Calculated properties

[WC] ZrMoC2 in P4/mmm: calculated band gap = 0.0 eV